Calculated properties

Compound	Symmetry	System	Functional	Remark	Result
AuBr	P42/ncm	Pt substituting for Au, 1 in 16	LDA	doubtful	net spin moment of the cell 0.001 μB; largest spin moment on one atom 0.000 μB
Sc4AlN5	C2/m	neutral Sc vacancy (site 1 of 2), 30-atom cell	PBE	doubtful	net spin moment of the cell 1.069 μB
monoclinic Mg₆ZnO₇	C2/m	V_Mg× (site 2 of 3), periodic cell with 42 atoms	PBEsol	-	net spin moment of the cell 1.977 μB; largest spin moment on one atom 0.188 μB
GeSi2N4	Pm	neutral N vacancy (site 4 of 8), 28-atom cell	revPBE+D3(BJ)	doubtful	net spin moment of the cell 0.500 μB; largest spin moment on one atom 0.242 μB
calcite-type FeBO3	R-3c	Zn substituting for Fe, 1 in 8	LDA	-	net spin moment of the cell 4 μB; largest spin moment on one atom 4.022 μB
monoclinic InGaS₃	Cm	Ti_Ga, dopant: Ti, 16.7%	revPBE	-	net spin moment of the cell 1 μB; largest spin moment on one atom 0.825 μB
VNbO4	Imm2	F substituting for O (next to 1 Nb and 2 V), 25% F	PBEsol	-	net spin moment of the cell 2.986 μB; largest spin moment on one atom 2.254 μB
hexagonal NaBeAs	P6₃/mmc	B_Be, on 1 of 8 sublattice sites	r2SCAN	-	net spin moment of the cell 1 μB; largest spin moment on one atom 0.264 μB
rhombohedral In₃AlP₂As₂	R3m	Ge_P (next to 1 Al and 3 In), dopant: Ge, 25%	r2SCAN	doubtful	net spin moment of the cell 0.306 μB; largest spin moment on one atom 0.089 μB
Pb2SO5	C2/m	In substituting for Pb (5-fold site), 12.5% In	PBEsol	doubtful: the cell isn't fully relaxed	net spin moment of the cell 1 μB; largest spin moment on one atom 0.417 μB
monoclinic Sc₄AlInN₆	C2/m	Fᵢ×, periodic cell with 48 atoms	LDA	-	net spin moment of the cell 1 μB; largest spin moment on one atom 0.595 μB
orthorhombic BC₂N	P222₁	Nᵢ×, -0.8% biaxial strain in the (010) plane, 64-atom supercell	r2SCAN	-	net spin moment of the cell 1 μB; largest spin moment on one atom 0.269 μB